{"compound": "Ag3Cu3Al2", "space_group": "Pm, No. 6", "method": "DFT (PBEsol)", "enthalpy of formation [eV atom⁻¹]": -0.08}
{"compound": "SiC", "space_group": "P63/mmc, No. 194", "method": "r²SCAN+D4", "remark": "doubtful: it includes the strain energy of another functional's geometry", "enthalpy of formation [eV atom⁻¹]": 0.46, "experiment": "SiC (3C, F-43m): formation enthalpy -66.9 kJ/mol (300 K)"}
{"compound": "ScGaAl2O6", "space_group": "R3, No. 146", "system": "ordered, space group R3, 50% unlike pairs", "method": "SevenNet-l3i5 (machine-learned potential)", "enthalpy of formation [eV atom⁻¹]": -2.80}
{"compound": "TaAsBr", "space_group": "P-6m2", "method": "PBE+D3(BJ)", "enthalpy of formation [eV atom⁻¹]": -0.29}
{"compound": "FeCoPdMn", "space_group": "Pmmm, No. 47", "method": "SevenNet-l3i5 (machine-learned potential)", "remark": "doubtful: it relaxed to a cell whose proportions differ from the given one's by over 8%", "enthalpy of formation [eV atom⁻¹]": 0.02}
{"compound": "HgSnSeTe", "space_group": "Ima2, No. 46", "method": "DFT (PBE)", "enthalpy of formation [eV atom⁻¹]": -0.11}
{"compound": "TiWN", "space_group": "P3m1", "method": "DFT (PBEsol)", "enthalpy of formation [eV atom⁻¹]": -0.92}
{"compound": "Pt2Co3Ge2Si3", "space_group": "P3m1, No. 156", "method": "SevenNet-0 (machine-learned potential)", "enthalpy of formation [eV atom⁻¹]": -0.08}